DFT results

At the DFT-r2SCAN level, SmCuSb2 [P4/nmm] shows an elongation of the equilibrium crystal shape of 1, an ECS flatness of 1.034, a surface area fraction of the dominant form on the equilibrium crystal shape of 27 %, a mean surface energy of the equilibrium morphology of 0.78 J m-2, a formation energy of a 5-nanometer particle of -0.616 eV per atom and a sphericity of the equilibrium crystal shape of 0.96. According to r²SCAN+rVV10, LiZn₃Ga [Cmcm] has an elongation of the equilibrium crystal shape of 1.17, an ECS flatness of 1.045, a surface area fraction of the dominant form on the equilibrium crystal shape of 21 %, a mean surface energy of the equilibrium morphology of 0.99 J m-2, a formation energy of a 5-nanometer particle of -0.013 eV per atom and a sphericity of the equilibrium crystal shape of 0.96. According to r²SCAN+rVV10, Sc₄TiN₅ [I4/mmm] has an elongation of the equilibrium crystal shape of 1.01, an ECS flatness of 1, a mean surface energy of the equilibrium morphology of 1.57 J m-2, a formation energy of a 5-nanometer particle of -2.042 eV per atom and a sphericity of the equilibrium crystal shape of 0.81. At the r²SCAN+U level, ZnNi₉O₁₀ [P1̄] shows an elongation of the equilibrium crystal shape of 1.001, an ECS flatness of 1, a surface area fraction of the dominant form on the equilibrium crystal shape of 33 %, a mean surface energy of the equilibrium morphology of 1.10 J m-2, a formation energy of a 5-nanometer particle of -1.174 eV per atom and a sphericity of the equilibrium crystal shape of 0.81. According to r²SCAN+rVV10, pyrite-type zinc diselenide [Pa3̄] (remark: with most of the surface rearranged) has an elongation of the equilibrium crystal shape of 1, an ECS flatness of 1, a surface area fraction of the dominant form on the equilibrium crystal shape of 62 %, a mean surface energy of the equilibrium morphology of 0.441 J m-2, a formation energy of a 5-nanometer particle of -0.372 eV per atom and a sphericity of the equilibrium crystal shape of 0.92. According to r²SCAN+rVV10, beta-gallium selenide [P6₃/mmc] has an elongation of the equilibrium crystal shape of 1, an ECS flatness of 5.67, a surface area fraction of the dominant form on the equilibrium crystal shape of 72 %, a mean surface energy of the equilibrium morphology of 0.30 J m-2, a formation energy of a 5-nanometer particle of -0.584 eV per atom and a sphericity of the equilibrium crystal shape of 0.60. At the r²SCAN+U level, double perovskite Ba₂NiMoO₆ [Fm3̄m] shows an elongation of the equilibrium crystal shape of 1, an ECS flatness of 1, a mean surface energy of the equilibrium morphology of 1.04 J m-2 and a formation energy of a 5-nanometer particle of -2.378 eV per atom. According to DFT-r2SCAN, CaRuPF [P4/nmm] has an elongation of the equilibrium crystal shape of 1, an ECS flatness of 1.346, a surface area fraction of the dominant form on the equilibrium crystal shape of 31 %, a mean surface energy of the equilibrium morphology of 1.24 J m-2, a formation energy of a 5-nanometer particle of -2.083 eV per atom and a sphericity of the equilibrium crystal shape of 0.93. According to DFT-r2SCAN, gadolinium niobate [C2/c] has an elongation of the equilibrium crystal shape of 1.07, an ECS flatness of 1.359, a surface area fraction of the dominant form on the equilibrium crystal shape of 29 %, a mean surface energy of the equilibrium morphology of 1.05 J m-2, a formation energy of a 5-nanometer particle of -3.303 eV per atom and a sphericity of the equilibrium crystal shape of 0.91. At the DFT-r2SCAN level, strontium zinc oxide [Pnma] shows an elongation of the equilibrium crystal shape of 1.01, an ECS flatness of 1.01, a surface area fraction of the dominant form on the equilibrium crystal shape of 38 %, a mean surface energy of the equilibrium morphology of 0.93 J m-2, a formation energy of a 5-nanometer particle of -2.217 eV per atom and a sphericity of the equilibrium crystal shape of 0.906. According to DFT-r2SCAN, TmCoSi [Pnma] has an elongation of the equilibrium crystal shape of 1.25, an ECS flatness of 1.023, a surface area fraction of the dominant form on the equilibrium crystal shape of 41 %, a mean surface energy of the equilibrium morphology of 1.57 J m-2, a formation energy of a 5-nanometer particle of -0.527 eV per atom and a sphericity of the equilibrium crystal shape of 0.93. According to DFT-r2SCAN, Y4Ag [I4/m] has an elongation of the equilibrium crystal shape of 1.01, an ECS flatness of 1, a surface area fraction of the dominant form on the equilibrium crystal shape of 53 %, a mean surface energy of the equilibrium morphology of 0.97 J m-2, a formation energy of a 5-nanometer particle of 0.144 eV per atom and a sphericity of the equilibrium crystal shape of 0.94. According to r²SCAN+rVV10, magnesium hexafluorogermanate [R3̄] has an elongation of the equilibrium crystal shape of 1.064, an ECS flatness of 1, a surface area fraction of the dominant form on the equilibrium crystal shape of 97 %, a mean surface energy of the equilibrium morphology of 0.60 J m-2, a formation energy of a 5-nanometer particle of -3.118 eV per atom and a sphericity of the equilibrium crystal shape of 0.82. At the DFT-r2SCAN level, Zr₂Co [I4/mcm] shows an elongation of the equilibrium crystal shape of 1.04, an ECS flatness of 1, a mean surface energy of the equilibrium morphology of 1.89 J m-2, a formation energy of a 5-nanometer particle of 0.103 eV per atom, a sphericity of the equilibrium crystal shape of 0.98 and a contribution of {001} to the surface area of the equilibrium crystal shape (ECS) of 4 %. According to r²SCAN+rVV10, Sc₅GeAs₂ [Pnma] has an elongation of the equilibrium crystal shape of 1.01, an ECS flatness of 1.06, a surface area fraction of the dominant form on the equilibrium crystal shape of 14 %, a mean surface energy of the equilibrium morphology of 1.423 J m-2, a formation energy of a 5-nanometer particle of -0.909 eV per atom and a sphericity of the equilibrium crystal shape of 0.97. At the DFT-r2SCAN level, Ba3Ru2O9 [R-3c] shows an elongation of the equilibrium crystal shape of 1, an ECS flatness of 1.638, a surface area fraction of the dominant form on the equilibrium crystal shape of 84 %, a mean surface energy of the equilibrium morphology of 0.43 J m-2, a formation energy of a 5-nanometer particle of -1.981 eV per atom and a sphericity of the equilibrium crystal shape of 0.83. According to r²SCAN+rVV10, defect chalcopyrite mercury gallium selenide [I4̄] has an elongation of the equilibrium crystal shape of 1.06, an ECS flatness of 1, a surface area fraction of the dominant form on the equilibrium crystal shape of 48 %, a mean surface energy of the equilibrium morphology of 0.56 J m-2, a formation energy of a 5-nanometer particle of -0.483 eV per atom and a sphericity of the equilibrium crystal shape of 0.95. According to r²SCAN+rVV10, YVO₃ [Pnma] has an elongation of the equilibrium crystal shape of 1.02, an ECS flatness of 1.05, a mean surface energy of the equilibrium morphology of 1.77 J m-2, a formation energy of a 5-nanometer particle of -3.208 eV per atom and a sphericity of the equilibrium crystal shape of 0.938. At the DFT-r2SCAN level, V4Ga2CN [P-3m1] shows an elongation of the equilibrium crystal shape of 1.39, an ECS flatness of 1, a surface area fraction of the dominant form on the equilibrium crystal shape of 52 %, a mean surface energy of the equilibrium morphology of 2.11 J m-2, a formation energy of a 5-nanometer particle of -0.524 eV per atom and a sphericity of the equilibrium crystal shape of 0.92. According to DFT-r2SCAN, LiAuGa [P-6m2] has an elongation of the equilibrium crystal shape of 1, an ECS flatness of 1.639, a mean surface energy of the equilibrium morphology of 0.72 J m-2, a formation energy of a 5-nanometer particle of -0.344 eV per atom and a sphericity of the equilibrium crystal shape of 0.92. According to DFT-r2SCAN, Sr₃FeTiO₇ [I4mm] has an elongation of the equilibrium crystal shape of 1, an ECS flatness of 1.36, a surface area fraction of the dominant form on the equilibrium crystal shape of 42 %, a mean surface energy of the equilibrium morphology of 0.87 J m-2, a formation energy of a 5-nanometer particle of -2.811 eV per atom and a sphericity of the equilibrium crystal shape of 0.84. At the DFT-r2SCAN level, Ti₃GeN₂ [P6₃/mmc] shows an elongation of the equilibrium crystal shape of 1.48, an ECS flatness of 1, a surface area fraction of the dominant form on the equilibrium crystal shape of 36 %, a mean surface energy of the equilibrium morphology of 1.84 J m-2, a formation energy of a 5-nanometer particle of -1.334 eV per atom and a sphericity of the equilibrium crystal shape of 0.93. According to DFT-r2SCAN, Nb₅Si₄ [P4₁2₁2] has an elongation of the equilibrium crystal shape of 1.12, an ECS flatness of 1, a surface area fraction of the dominant form on the equilibrium crystal shape of 33 %, a mean surface energy of the equilibrium morphology of 1.927 J m-2, a formation energy of a 5-nanometer particle of -0.406 eV per atom and a sphericity of the equilibrium crystal shape of 0.95. According to DFT-r2SCAN, ZnZr₄N₃ [P6₃/mmc] (remark: with most of the surface rearranged) has an elongation of the equilibrium crystal shape of 1.08, an ECS flatness of 1, a surface area fraction of the dominant form on the equilibrium crystal shape of 40 %, a mean surface energy of the equilibrium morphology of 1.75 J m-2, a formation energy of a 5-nanometer particle of -1.305 eV per atom and a sphericity of the equilibrium crystal shape of 0.94.